First-principles data

We ran r2SCAN+SOC on Be on the Ga site (Be(Ga)) (next to 3 As and 1 P) in ordered In₀.₂₅Ga₀.₇₅P₀.₂₅As₀.₇₅ in Pmm2 (1 out of 12) (remark: doubtful) and found that its energy of substitution is 0.78 eV.
We ran DFT (r2SCAN) on Re on the Mo site (Re(Mo)) in TiMo₂AlC₂ in P6₃/mmc (1 out of 16) and found that its energy of substitution is 0.44 eV.
When Te on the I site (Te(I)) (2-fold site) in Cd₃SbClI₂ in Pm (1 out of 8) is calculated with DFT (r2SCAN) (remark: doubtful), the energy of substitution is 1.51 eV.
We ran DFT (r2SCAN) on Bi on the Sc site (Bi(Sc)) (site 2 of 2) in Sc₃Hf₂ZrN₆ in C2/m (1 out of 12) and found that its energy of substitution is 8.36 eV.
When Mg substituting for Na in monoclinic NaOH in P21/m (1 in 8) is calculated with WC (remark: doubtful: it includes the strain energy of another functional's geometry), the energy of substitution is -0.54 eV.
We ran PET-OMat-S (machine-learned potential) on Mn on the Cu site (Mn(Cu)) (site 1 of 4) in Cu₁₀Sn₃ in P6₃/m (1 out of 20) and found that its energy of substitution is 0.37 eV.
We ran OFR2 on Si on the Al site (Si(Al)) (site 2 of 2) in In₄Al₂NP₅ in Pm (1 out of 4) (remark: doubtful: it includes the strain energy of another functional's geometry) and found that its energy of substitution is 1.46 eV.
When Fe on the Ir site (Fe(Ir)) (next to 7 Ir and 5 Ti) in TiIr₂ in C2/m (1 out of 24) is calculated with r2SCAN+rVV10 (remark: doubtful: it includes the strain energy of another functional's geometry), the energy of substitution is 1.07 eV.
When As on the Ru site (As(Ru)) in rutile RuO₂ (1 out of 8) is calculated with optB88-vdW (remark: doubtful: it includes the strain energy of another functional's geometry), the energy of substitution is 0.86 eV.
When Ga substituting for Ge in SrPdAgGe2 in I-4m2 (1 in 10) is calculated with r2SCAN+D3(BJ), the energy of substitution is 0.02 eV.
When Pb substituting for Ag (site 2 of 2) in Ba2Ag2Se3 in P-1 (1 in 8) is calculated with DFT (PBEsol), the energy of substitution is 1.12 eV.
When W on the Cu site (W(Cu)) in MgCu₂SiS₄ in Pmn2₁ (1 out of 8) is calculated with optB86b-vdW (remark: doubtful: it includes the strain energy of another functional's geometry), the energy of substitution is 4.85 eV.